Simulation summary

According to PBEsol (partly with r2SCAN force constants) + T-matrix and Boltzmann transport, substitutional vanadium on the carbon site in 3C-carborundum in F-43m (charge state +3, V relaxed off-center, resembling an interstitial–vacancy pair, free-carrier scattering neglected) (remark: the same calculation in r2SCAN missed its lab check on dopants that give free carriers; the defect's scattering is probably a little low; may not be converged in the phonon mesh; rough, as it's largely extrapolated to long waves) has a lattice thermal conductivity at 300 K (1e21 defects/cm³) of 55.3 W/(m K).